Computed values

CuAgPdO₄ (Imma, orthorhombic), biaxially strained by +1% in the (001) plane | r2SCAN | lattice parameter a: 5.664 Å | lattice parameter b: 6.239 Å | c: 9.438 Å | density ρ: 6.807 g/cc | mean nearest-neighbour distance: 1.997 Å | shortest bond length from Cu to its first coordination sphere: 1.916 Å
Zr₃S₅Te (P3m1, trigonal) | r2SCAN+D3(BJ) | lattice parameter a: 3.714 Å | c: 18.07 Å | density ρ: 4.320 g/cc | mean nearest-neighbour distance: 2.599 Å